According to r2SCAN+rVV10//rev-vdW-DF2, CH<sub>2</sub>NH<sub>2</sub>(ads) → CHNH<sub>2</sub>(ads) + H(ads) on the Mo(321) surface (remark: not checked against measurements) has a reaction energy (each species adsorbed separately) of -0.16 eV.
According to rev-vdW-DF2, the reaction Ru(dmbd)(CO)2* → Ru(dmbd)(CO)* + CO* on Ru(0001) (dmbd: 2,3-dimethylbutadiene) (remark: this method puts whole depositions too far uphill) has a reaction energy (each species adsorbed separately) of -0.05 eV.